Calculated properties

- amorphous gallium-zinc oxide (2:1 Ga:Zn), O atom (bonded to 2 Ga and 1 Zn; to 2 Ga and 2 Zn without the defect; 3.72 Å from the defect) at an O vacancy (charge +2; the missing O was bonded to 2 Ga and 1 Zn; nearest metals Zn at 2.4 Å, Ga at 2.5 Å, Ga at 2.8 Å, Ga at 2.9 Å and Zn at 3.3 Å): r²SCAN (remark: such values missed their lab check; a learned potential made the glass; the sign means little, as η is near 1) quadrupole coupling C_Q of ¹⁷O -6.40 MHz, field-gradient asymmetry η 0.94
- amorphous indium gallium zinc oxide with an atomic ratio of In:Ga:Zn = 10:1:1, O atom (bonded to 3 In and 1 Zn; to 3 In without the defect; 3.62 Å from the defect) at interstitial H (charge -1; as a hydroxyl; nearest metals Ga at 2.7 Å, Zn at 2.7 Å, In at 2.8 Å, In at 3.0 Å and In at 3.2 Å): HSE06 on r²SCAN geometries (remark: such values missed their lab check; a learned potential made the glass; it may ionize in a larger cell; metals trap two of the electrons, and in HSE06 such forms are almost never as stable as charge +1; includes a lasting rearrangement of the glass) quadrupole coupling C_Q of ¹⁷O 1.77 MHz
- amorphous In-Ga-Zn oxide (In:Ga:Zn = 1:1:2), O atom (bonded to 3 In and 1 Zn; 3.55 Å from the defect) at an O vacancy with one H 3.7 Å away (charge -1; as H on metal; the missing O was bonded to 2 Ga and 1 Zn; the metals nearest to the vacant site are Zn at 1.4 Å, In at 1.9 Å, Zn at 2.3 Å, Ga at 3.0 Å and Zn at 3.3 Å): r²SCAN (remark: such values missed their lab check; a learned potential made the glass; metals trap two of the electrons, and in HSE06 such forms are almost never as stable as charge +1) quadrupole coupling C_Q of ¹⁷O 1.56 MHz, field-gradient asymmetry η 0.88
- amorphous gallium-zinc oxide (5:1 Ga:Zn), O atom (bonded to 2 Ga and 1 Zn; 2.78 Å from the defect) at an O vacancy holding one H (charge -1; as H on metal; the missing O was bonded to 3 Ga; nearest metals Ga at 1.8 Å, Ga at 1.8 Å, Ga at 2.5 Å, Ga at 3.4 Å and Ga at 3.7 Å): LAK on r²SCAN geometries (remark: such values missed their lab check; a learned potential made the glass; metals trap two of the electrons) quadrupole coupling C_Q of ¹⁷O 5.85 MHz